Computed values

- W5RuNi2 [No. 115]: r2SCAN+rVV10 density of states within about 0.2 eV of the Fermi level 0.778 states/eV per atom
- Ca4ZnCu5Ga2 [Amm2]: PET-OMAD-S (machine-learned potential) shear modulus (Hill average) 30.79 GPa, Young's modulus (Hill average) 79.50 GPa, Poisson's ratio (Hill average) 0.291, longitudinal speed of sound in a polycrystal 4.402 km/s, transverse speed of sound in a polycrystal 2.390 km/s, elastic Debye temperature 305.6 K
- Zn2Hg2SSe3 [P3m1], +2.4% biaxial strain in the (0001) plane: LDA energy relative to the unstrained cell 8.474 meV/atom, mean in-plane stress, positive in tension 2.420 GPa
- Zr3SnN [No. 63]: N12 energy of formation -1.10 eV per atom
- Cd5ZnS2Te4 [No. 8], biaxially strained by +1.5% in the (001) plane: PBEsol volume 30.2 Å³ per atom
- Ni2BrCl3 [No. 2], P-1 site ordering, fraction of unlike pairs = 50%: MS1 calculated band gap 0.56 eV
- triclinic CuWO4 [P-1], +2.4% biaxial strain in the (001) plane, other dimensions held: PBEsol density of states within about 0.4 eV of the Fermi level 0.414 states/eV per atom, energy relative to the unstrained cell 11.83 meV/atom, mean in-plane stress, positive in tension 7.225 GPa
- MgPbMn2Te4 [No. 160], keeping the MgHgMn2Te4 lattice: HSE06 largest spin moment on one atom 4.643 μB